Crystal	System	Functional	Remark	¹⁷O quadrupolar coupling constant C_Q [MHz]
InGaZnO4 (amorphous, low density, 4.75 g/cm³)	O atom (bonded to 2 Ga and 1 Zn at 1.83 to 2.05 Å), sample 6, generated by quenching, no defect introduced	HSE06 on r2SCAN geometries	such values missed their lab check; a learned potential made the glass	5.05